Computed values

Calculations on RbNaH2 (space group P4/nmm) with r2SCAN+rVV10 yield a magnetic moment of 0.00 μB/atom.
Calculations on BeAl2Te4 (space group I-42m) with r2SCAN+rVV10 yield a volume of 28.8 Å³/atom.
With r2SCAN+rVV10, we obtain for Ag2BiInTe4 (space group I-42m, tetragonal) (remark: without LO-TO splitting) a highest zone-center phonon of 164 cm-1.
Calculations on TbOCl (space group R-3m, rhombohedral) (temperature: 300, mass of: Cl, mass: 79.9) with Boltzmann equation in r2SCAN+rVV10, with Cl's mass set to 79.9 yield a share of the lattice thermal conductivity that is tunnelling between modes at 300 K by the Boltzmann equation in r2SCAN, with one element's mass changed of 1 %, a share of the heat-carrying phonons' scattering that is by four-phonon collisions at 300 K by the Boltzmann equation in r2SCAN, with one element's mass changed of 7 % and a free path beyond which half of the heat is carried at 300 K by the Boltzmann equation in r2SCAN, with one element's mass changed of 54.3 nm.
Calculations on BiAlO3 (space group P4mm) with r2SCAN yield a magnetic moment of 0.00 μB/atom.
Calculations on Ba2Rh3Bi (space group R-3m, rhombohedral) with r2SCAN yield a magnetic moment of 0.00 μB/atom.
With a fit to the RPA's screening (on r2SCAN's bands), we obtain for ScOI (space group Pmmn) an inverse range of the screening of 1.26 Å⁻¹.
Calculations on Hf(CN2)2 (space group Pn-3m) with HSE06 yield a calculated least direct gap of 4.12 eV.